DFT results

## MgRhH (space group P4/mmm)
DFT (PBEsol) results
resistivity at 300 K of a square wire 8 nm wide: 7.9 μΩ cm

## HfVSi (space group P4/nmm)
DFT (PBEsol) results
resistivity at 300 K of a square wire 8 nm wide: 31.5 μΩ cm

## Li3IrPd2 (space group P-6m2)
DFT (PBEsol) results
resistivity at 300 K of a square wire 8 nm wide: 8.2 μΩ cm

## YRuPO (space group P4/nmm)
DFT (PBEsol) results
resistivity at 300 K of a square wire 8 nm wide: 53.8 μΩ cm